Relaxed structures from a DFT study of interstitial Li at the Si core of the 30° Shockley partial in SiC (F-43m)

They can include metastable forms and reference structures, such as a clean host or a free molecule. Learned potentials proposed many of the starting structures, and made any amorphous part.

The defect in the perfect supercell (C288LiSi288), relaxed in r2SCAN:
577
Lattice="16.0065 -15.0911 0 16.0065 15.0911 0 0 0 12.3218" pbc="T T T"
C 16.007 -13.203 0
Si 17.785 -12.575 0
C 12.449 -10.688 0
C 17.784 -10.689 0
Si 14.228 -10.06 0
Si 19.561 -10.061 -0.001
C 8.893 -8.174 0.001
C 14.228 -8.174 0
C 19.561 -8.175 -0.001
Si 10.672 -7.545 0
Si 16.005 -7.545 0
C 10.671 -5.659 0
C 16.006 -5.659 0
Si 7.116 -5.03 0
Si 12.45 -5.031 0
Si 17.782 -5.03 -0.001
C 7.115 -3.144 0
C 12.45 -3.144 0
C 17.785 -3.144 0
C 23.118 -3.142 -0.001
Si 3.56 -2.514 0
Si 8.894 -2.516 0
Si 14.228 -2.517 0
Si 19.561 -2.514 -0.001
C 3.557 -0.629 0
C 8.893 -0.629 0
C 14.229 -0.63 0
C 19.563 -0.629 0
C 24.897 -0.623 -0.001
C 30.237 -0.623 0.001
Si 0.004 0.004 0
Si 5.336 -0.001 0
Si 10.672 -0.003 0
Si 16.007 -0.003 0
Si 21.34 0.002 0
Si 26.676 0.006 0
C 5.335 1.885 0
C 10.672 1.885 -0.001
C 16.008 1.885 -0.001
C 21.342 1.887 0
C 26.677 1.889 0.001
Si 7.112 2.51 -0.001
Si 12.451 2.509 -0.001
Si 17.787 2.513 0
Si 23.12 2.518 0
Si 28.456 2.518 0
C 7.11 4.398 -0.001
C 17.787 4.401 0
C 23.121 4.403 0.001
Si 19.567 5.03 0
Si 24.9 5.032 0.001
C 19.566 6.917 0
Si 21.345 7.546 0.001
C 16.008 9.431 0
C 21.344 9.432 0.001
Si 17.792 10.062 0.001
C 17.786 11.947 0.001
Si 15.118 -12.573 1.541
C 15.117 -10.689 1.54
C 20.451 -10.69 1.54
Si 11.56 -10.059 1.541
Si 16.895 -10.06 1.54
C 11.56 -8.174 1.54
C 16.895 -8.174 1.54
C 22.229 -8.175 1.54
Si 8.005 -7.545 1.541
Si 13.338 -7.545 1.54
Si 18.671 -7.545 1.54
Si 24 -7.548 1.54
C 8.004 -5.659 1.541
C 13.339 -5.659 1.54
C 18.672 -5.659 1.54
C 23.988 -5.659 1.54
Si 9.783 -5.031 1.54
Si 15.116 -5.031 1.54
Si 20.447 -5.029 1.54
Si 25.717 -4.98 1.54
C 4.448 -3.144 1.541
C 9.783 -3.144 1.54
C 15.117 -3.144 1.54
C 20.451 -3.144 1.54
C 25.781 -3.123 1.541
Si 6.227 -2.516 1.54
Si 11.561 -2.517 1.54
Si 16.895 -2.516 1.54
Si 22.226 -2.512 1.54
Si 27.567 -2.504 1.541
C 0.89 -0.628 1.541
C 6.225 -0.629 1.54
C 11.561 -0.63 1.54
C 16.896 -0.63 1.54
C 22.231 -0.627 1.54
C 27.567 -0.626 1.541
Si 2.67 0.001 1.541
Si 8.004 -0.002 1.54
Si 13.34 -0.003 1.54
Si 18.674 0 1.54
Si 24.007 0.005 1.541
Si 29.347 0.006 1.541
C 2.667 1.887 1.54
C 8.003 1.886 1.54
C 13.34 1.885 1.54
C 18.675 1.886 1.54
C 24.009 1.889 1.541
C 29.345 1.889 1.541
Si 4.445 2.514 1.54
Si 9.781 2.509 1.54
Si 15.12 2.509 1.54
Si 20.453 2.516 1.541
Si 25.788 2.519 1.541
C 9.781 4.402 1.54
C 15.12 4.398 1.54
C 20.454 4.402 1.541
C 25.788 4.403 1.541
Si 6.221 5.027 1.54
Si 11.561 5.015 1.54
Si 16.901 5.027 1.541
Si 22.233 5.031 1.541
C 11.561 6.912 1.54
C 16.9 6.916 1.541
C 22.233 6.917 1.541
Si 13.41 7.495 1.54
Si 18.681 7.545 1.541
Li 11.561 8.803 1.54
C 13.344 9.433 1.541
C 18.676 9.432 1.541
Si 15.132 10.066 1.541
Si 20.457 10.061 1.541
C 15.117 11.949 1.541
Si 16.901 12.579 1.541
C 16.007 -13.203 3.081
Si 17.785 -12.575 3.081
C 12.449 -10.688 3.081
C 17.784 -10.689 3.08
Si 14.228 -10.06 3.081
Si 19.561 -10.061 3.08
C 8.893 -8.174 3.081
C 14.228 -8.174 3.08
C 19.561 -8.175 3.08
Si 10.672 -7.545 3.081
Si 16.005 -7.545 3.08
Si 21.336 -7.546 3.081
C 10.671 -5.659 3.08
C 16.006 -5.659 3.08
C 21.336 -5.659 3.081
Si 7.116 -5.03 3.081
Si 12.45 -5.031 3.08
Si 17.782 -5.03 3.08
Si 23.105 -5.026 3.087
C 7.115 -3.144 3.081
C 12.45 -3.144 3.08
C 17.785 -3.144 3.08
C 23.118 -3.142 3.081
C 28.46 -3.123 3.087
Si 3.56 -2.515 3.081
Si 8.894 -2.516 3.08
Si 14.228 -2.517 3.08
Si 19.561 -2.514 3.081
Si 24.89 -2.501 3.088
C 3.558 -0.629 3.081
C 8.893 -0.629 3.08
C 14.229 -0.63 3.08
C 19.563 -0.629 3.08
C 24.897 -0.623 3.083
C 30.237 -0.623 3.082
Si 0.004 0.005 3.082
Si 5.336 -0.001 3.081
Si 10.672 -0.003 3.08
Si 16.007 -0.003 3.08
Si 21.34 0.002 3.081
Si 26.676 0.006 3.083
C 5.335 1.885 3.08
C 10.672 1.885 3.08
C 16.008 1.885 3.081
C 21.342 1.887 3.081
C 26.677 1.889 3.081
Si 7.112 2.51 3.08
Si 12.451 2.509 3.08
Si 17.787 2.513 3.081
Si 23.12 2.518 3.081
Si 28.456 2.518 3.081
C 7.11 4.398 3.08
C 12.451 4.401 3.081
C 17.787 4.401 3.081
C 23.121 4.403 3.081
Si 8.884 5.016 3.083
Si 14.236 5.015 3.085
Si 19.567 5.03 3.081
Si 24.9 5.032 3.081
C 8.875 6.907 3.086
C 14.244 6.906 3.093
C 19.566 6.917 3.081
Si 10.636 7.496 3.14
Si 16.024 7.544 3.086
Si 21.345 7.546 3.081
C 10.669 9.434 3.084
C 16.008 9.431 3.082
C 21.344 9.432 3.081
Si 12.485 10.112 3.141
Si 17.792 10.062 3.082
C 17.786 11.947 3.081
Si 14.239 12.589 3.084
Si 15.118 -12.574 4.621
C 15.117 -10.689 4.621
C 20.451 -10.69 4.62
Si 11.56 -10.059 4.621
Si 16.895 -10.06 4.621
C 11.56 -8.174 4.621
C 16.895 -8.174 4.62
C 22.225 -8.175 4.622
Si 8.005 -7.545 4.621
Si 13.338 -7.545 4.621
Si 18.671 -7.545 4.621
Si 23.996 -7.547 4.63
C 8.004 -5.659 4.621
C 13.339 -5.659 4.62
C 18.672 -5.659 4.621
C 24.008 -5.66 4.619
Si 9.783 -5.031 4.621
Si 15.116 -5.031 4.62
Si 20.447 -5.029 4.622
Si 25.781 -5.024 4.631
C 4.448 -3.144 4.621
C 9.783 -3.144 4.621
C 15.117 -3.145 4.62
C 20.451 -3.143 4.621
C 25.788 -3.142 4.62
Si 6.227 -2.516 4.621
Si 11.561 -2.517 4.62
Si 16.895 -2.516 4.62
Si 22.227 -2.512 4.623
Si 27.564 -2.501 4.631
C 0.89 -0.628 4.622
C 6.225 -0.629 4.621
C 11.561 -0.63 4.62
C 16.896 -0.63 4.62
C 22.23 -0.627 4.621
C 27.566 -0.622 4.623
Si 2.67 0.001 4.621
Si 8.004 -0.002 4.621
Si 13.34 -0.003 4.62
Si 18.674 0 4.621
Si 24.007 0.005 4.623
Si 29.347 0.006 4.623
C 2.668 1.887 4.621
C 8.003 1.885 4.62
C 13.34 1.885 4.62
C 18.675 1.886 4.621
C 24.009 1.889 4.622
C 29.345 1.889 4.622
Si 4.446 2.514 4.621
Si 9.781 2.509 4.621
Si 15.12 2.509 4.622
Si 20.453 2.516 4.621
Si 25.788 2.519 4.622
C 9.782 4.399 4.621
C 15.121 4.397 4.624
C 20.454 4.402 4.621
C 25.788 4.403 4.621
Si 6.221 5.028 4.622
Si 11.562 5.015 4.627
Si 16.901 5.027 4.622
Si 22.233 5.031 4.621
C 11.565 6.906 4.637
C 16.902 6.915 4.624
C 22.233 6.917 4.621
Si 13.345 7.542 4.627
Si 18.681 7.545 4.623
C 13.351 9.432 4.638
C 18.677 9.432 4.622
Si 15.133 10.065 4.628
Si 20.457 10.061 4.621
C 15.12 11.949 4.623
Si 16.901 12.579 4.623
C 16.006 -13.204 6.161
Si 17.785 -12.575 6.161
C 12.449 -10.688 6.161
C 17.784 -10.689 6.161
Si 14.228 -10.06 6.161
Si 19.561 -10.061 6.161
C 8.893 -8.174 6.161
C 14.227 -8.174 6.161
C 19.561 -8.175 6.161
Si 10.672 -7.545 6.161
Si 16.005 -7.545 6.161
Si 21.336 -7.545 6.162
C 10.671 -5.659 6.161
C 16.006 -5.659 6.161
C 21.34 -5.659 6.16
Si 7.116 -5.03 6.161
Si 12.45 -5.031 6.161
Si 17.782 -5.03 6.161
Si 23.115 -5.028 6.163
C 7.115 -3.144 6.161
C 12.45 -3.145 6.161
C 17.784 -3.144 6.161
C 23.119 -3.143 6.161
C 28.456 -3.142 6.163
Si 3.56 -2.514 6.162
Si 8.894 -2.516 6.161
Si 14.228 -2.517 6.16
Si 19.561 -2.514 6.161
Si 24.895 -2.511 6.163
C 3.558 -0.628 6.161
C 8.893 -0.629 6.161
C 14.229 -0.63 6.16
C 19.563 -0.629 6.161
C 24.898 -0.627 6.162
C 30.235 -0.627 6.162
Si 0.002 0.002 6.162
Si 5.337 0 6.161
Si 10.672 -0.003 6.161
Si 16.007 -0.003 6.161
Si 21.34 0.002 6.162
Si 26.676 0.006 6.163
C 5.336 1.886 6.161
C 10.672 1.885 6.161
C 16.008 1.884 6.161
C 21.342 1.887 6.161
C 26.677 1.889 6.162
Si 7.113 2.513 6.161
Si 12.451 2.509 6.162
Si 17.787 2.514 6.161
Si 23.12 2.518 6.162
Si 28.456 2.518 6.162
C 7.113 4.401 6.16
C 12.453 4.397 6.163
C 17.787 4.401 6.162
C 23.121 4.403 6.162
Si 8.89 5.027 6.162
Si 14.232 5.026 6.162
Si 19.567 5.03 6.162
Si 24.899 5.032 6.161
C 8.891 6.916 6.162
C 14.231 6.915 6.162
C 19.567 6.916 6.162
Si 10.667 7.544 6.172
Si 16.013 7.544 6.163
Si 21.346 7.546 6.162
C 10.673 9.431 6.161
C 16.013 9.431 6.164
C 21.344 9.432 6.161
Si 12.45 10.066 6.173
Si 17.792 10.062 6.163
C 17.787 11.947 6.162
Si 14.231 12.58 6.163
Si 15.117 -12.574 7.702
C 15.117 -10.689 7.701
C 20.452 -10.69 7.701
Si 11.56 -10.059 7.702
Si 16.895 -10.06 7.701
C 11.56 -8.174 7.701
C 16.894 -8.174 7.701
C 22.229 -8.174 7.7
Si 8.005 -7.545 7.702
Si 13.338 -7.545 7.701
Si 18.671 -7.545 7.701
Si 24.004 -7.546 7.701
C 8.004 -5.659 7.702
C 13.338 -5.659 7.701
C 18.673 -5.659 7.701
C 24.009 -5.659 7.701
Si 9.783 -5.031 7.701
Si 15.116 -5.031 7.701
Si 20.449 -5.029 7.701
Si 25.784 -5.027 7.701
C 4.448 -3.144 7.702
C 9.783 -3.144 7.701
C 15.117 -3.145 7.701
C 20.452 -3.143 7.701
C 25.788 -3.143 7.702
Si 6.227 -2.515 7.701
Si 11.561 -2.517 7.701
Si 16.895 -2.516 7.701
Si 22.228 -2.513 7.701
Si 27.565 -2.509 7.702
C 0.89 -0.628 7.702
C 6.226 -0.629 7.701
C 11.561 -0.63 7.701
C 16.896 -0.63 7.701
C 22.231 -0.628 7.701
C 27.566 -0.626 7.702
Si 2.669 0.001 7.702
Si 8.004 -0.002 7.701
Si 13.34 -0.004 7.701
Si 18.674 0 7.701
Si 24.008 0.003 7.702
Si 29.346 0.003 7.702
C 2.668 1.887 7.701
C 8.004 1.886 7.701
C 13.341 1.883 7.701
C 18.675 1.886 7.701
C 24.009 1.888 7.702
C 29.345 1.888 7.702
Si 4.446 2.515 7.701
Si 9.782 2.512 7.701
Si 15.12 2.511 7.701
Si 20.453 2.516 7.702
Si 25.787 2.519 7.702
C 9.782 4.4 7.701
C 15.12 4.4 7.701
C 20.454 4.402 7.702
C 25.788 4.403 7.702
Si 6.222 5.029 7.701
Si 11.561 5.025 7.701
Si 16.9 5.028 7.702
Si 22.233 5.032 7.702
C 11.563 6.914 7.701
C 16.899 6.915 7.702
C 22.233 6.917 7.702
Si 13.342 7.544 7.701
Si 18.679 7.545 7.702
C 13.342 9.431 7.702
C 18.678 9.432 7.702
Si 15.123 10.063 7.702
Si 20.457 10.061 7.702
C 15.119 11.948 7.702
Si 16.899 12.578 7.702
C 16.006 -13.204 9.242
Si 17.785 -12.575 9.241
C 12.449 -10.688 9.242
C 17.784 -10.69 9.241
Si 14.227 -10.06 9.242
Si 19.561 -10.061 9.241
C 8.893 -8.174 9.242
C 14.227 -8.174 9.241
C 19.561 -8.175 9.24
Si 10.672 -7.545 9.242
Si 16.005 -7.545 9.241
Si 21.336 -7.545 9.239
C 10.671 -5.659 9.242
C 16.006 -5.659 9.241
C 21.34 -5.659 9.241
Si 7.116 -5.03 9.242
Si 12.45 -5.031 9.241
Si 17.782 -5.03 9.241
Si 23.115 -5.028 9.239
C 7.115 -3.144 9.242
C 12.45 -3.145 9.241
C 17.784 -3.144 9.241
C 23.119 -3.143 9.241
C 28.456 -3.142 9.241
Si 3.56 -2.514 9.242
Si 8.894 -2.516 9.241
Si 14.228 -2.517 9.241
Si 19.561 -2.514 9.241
Si 24.895 -2.511 9.24
C 3.558 -0.628 9.242
C 8.893 -0.629 9.241
C 14.229 -0.63 9.241
C 19.563 -0.629 9.241
C 24.898 -0.627 9.242
C 30.235 -0.627 9.242
Si 0.002 0.002 9.242
Si 5.337 0 9.241
Si 10.672 -0.003 9.241
Si 16.007 -0.003 9.241
Si 21.34 0.002 9.241
Si 26.676 0.006 9.24
C 5.335 1.886 9.241
C 10.672 1.885 9.241
C 16.008 1.884 9.241
C 21.342 1.887 9.242
C 26.677 1.889 9.242
Si 7.113 2.513 9.241
Si 12.451 2.509 9.24
Si 17.787 2.513 9.241
Si 23.12 2.518 9.242
Si 28.456 2.518 9.242
C 7.113 4.401 9.241
C 12.453 4.397 9.239
C 17.787 4.4 9.241
C 23.121 4.403 9.242
Si 8.89 5.027 9.239
Si 14.232 5.025 9.24
Si 19.567 5.03 9.242
Si 24.899 5.032 9.242
C 8.891 6.916 9.24
C 14.231 6.915 9.241
C 19.567 6.916 9.241
Si 10.667 7.544 9.23
Si 16.013 7.544 9.24
Si 21.346 7.546 9.242
C 10.672 9.431 9.242
C 16.013 9.431 9.239
C 21.344 9.432 9.242
Si 12.45 10.065 9.231
Si 17.792 10.062 9.241
C 17.787 11.947 9.242
Si 14.231 12.58 9.241
Si 15.118 -12.574 10.782
C 15.117 -10.689 10.782
C 20.451 -10.69 10.781
Si 11.56 -10.059 10.782
Si 16.895 -10.06 10.781
C 11.56 -8.174 10.782
C 16.895 -8.174 10.781
C 22.225 -8.175 10.779
Si 8.005 -7.545 10.782
Si 13.338 -7.545 10.782
Si 18.671 -7.545 10.781
Si 23.996 -7.547 10.772
C 8.004 -5.659 10.782
C 13.339 -5.659 10.781
C 18.672 -5.659 10.78
C 24.008 -5.66 10.782
Si 9.783 -5.031 10.782
Si 15.116 -5.031 10.781
Si 20.447 -5.029 10.779
Si 25.78 -5.025 10.772
C 4.448 -3.144 10.782
C 9.783 -3.144 10.782
C 15.117 -3.145 10.781
C 20.451 -3.143 10.781
C 25.788 -3.142 10.783
Si 6.227 -2.516 10.782
Si 11.561 -2.517 10.781
Si 16.895 -2.516 10.781
Si 22.226 -2.512 10.78
Si 27.564 -2.501 10.773
C 0.89 -0.628 10.782
C 6.225 -0.629 10.782
C 11.561 -0.63 10.781
C 16.896 -0.63 10.781
C 22.23 -0.627 10.781
C 27.566 -0.623 10.781
Si 2.67 0.001 10.782
Si 8.004 -0.002 10.781
Si 13.34 -0.003 10.781
Si 18.674 0 10.781
Si 24.007 0.005 10.78
Si 29.347 0.005 10.781
C 2.668 1.887 10.782
C 8.003 1.885 10.781
C 13.34 1.885 10.781
C 18.675 1.886 10.782
C 24.009 1.889 10.782
C 29.345 1.889 10.782
Si 4.446 2.514 10.781
Si 9.781 2.509 10.78
Si 15.12 2.509 10.78
Si 20.453 2.516 10.782
Si 25.788 2.518 10.782
C 9.781 4.399 10.78
C 15.121 4.397 10.779
C 20.454 4.402 10.782
C 25.788 4.403 10.782
Si 6.221 5.028 10.779
Si 11.562 5.015 10.774
Si 16.901 5.027 10.781
Si 22.233 5.031 10.782
C 11.564 6.906 10.764
C 16.902 6.915 10.779
C 22.233 6.917 10.782
Si 13.344 7.542 10.776
Si 18.681 7.545 10.781
C 13.35 9.432 10.765
C 18.677 9.432 10.782
Si 15.133 10.065 10.775
Si 20.457 10.061 10.782
C 15.12 11.949 10.781
Si 16.901 12.579 10.781
Si 21.336 -7.546 12.32
C 21.336 -5.659 12.32
Si 23.105 -5.026 12.314
C 28.46 -3.123 12.317
Si 24.89 -2.502 12.315
C 12.451 4.401 12.32
Si 8.884 5.016 12.319
Si 14.236 5.015 12.317
C 8.874 6.907 12.315
C 14.244 6.906 12.31
Si 10.635 7.495 12.262
Si 16.024 7.544 12.318
C 10.669 9.434 12.319
Si 12.485 10.111 12.262
Si 14.239 12.589 12.32
